Calculated properties

Compound; Symmetry; System; Method; Remark; Result
ZrAuGa; Pnma; -; SevenNet-0 (machine-learned potential); doubtful: it relaxed to a cell whose proportions differ from the given one's by over 8%; "modulus of rigidity (Hill average) 20.46 GPa; Hill-averaged Young's modulus 58.28 GPa; ν_VRH 0.424; vL (polycrystal) 3.813 km/s; transverse acoustic velocity vT in polycrystalline form 1.385 km/s; Debye temperature from elastic constants 176.8 K"
Ga₂TeS; P6₃mc; -; DFT-LDA; -; volume 25 A^3/atom
Li₂TiN₂; P-3m1; neutral interstitial O, vs. pure elements, 45 atoms/cell; SevenNet-0 (machine-learned potential); -; defect formation energy -0.4 eV
GaAl2B2N5; Imm2; (010) surface, 7.1 Å film; HSE06 hybrid DFT; -; ionization potential (IP) 4.7 eV